We ran LDA on the point defect Bi_Ni in epsilon-FeSi-type NiSi (1 out of 16) (remark: doubtful: it includes the strain energy of another functional's geometry) and found that its energy of substitution is 5.72 eV. When V2OH4 [C2/m] is calculated with HISS, the calculated bandgap energy is 0.00 eV.